First-principles data

uncovered (110) face of tungsten, surface W atom (bonded to 10 W, and to I of the adsorbate; level with the adsorbate-free surface's top heavy atom; one of 3 alike) beside reacted EtI (split into C2H5 (on W) and I (on W)), coverage 0.88 per nm² by r²SCAN on r²SCAN+rVV10 geometries (remark: other products may be lower) -> ground-state Bader charge of W 0.04 e, final-state Bader charge of W, including the core-hole charge -0.54 e, range of initial-state W 4f7/2 core-level shifts among like atoms (max − min) 0.06 eV